{"formula": "bare monoclinic HfO2(001)", "case": "F atom (bonded to C, and to Hf of the surface) of intact adsorbed hexafluoroacetylacetone (enol), coverage 0.95 per nm²", "xc": "r2SCAN on r2SCAN+rVV10 geometries", "remark": "the surface is metastable, as it has a lower form; at best metastable, as a reacted form is lower; a bond of the surface opens", "ground-state QTAIM charge of F [e]": -0.67, "atoms-in-molecules (AIM) charge on F with the core vacancy present and its charge counted [e]": 0.03, "ΔN_Bader of the adsorbate (core-hole state minus ground state, overestimates charge transfer)": 0.14}